r2SCANh gives Hf3SnO8 in Amm2, No. 38 a calculated energy gap of 4.7 eV.
rigid-ion Morse (force field) predicts that TiSi3O8 in P3m1, No. 156 has an average volume per atom of 18 A^3/atom.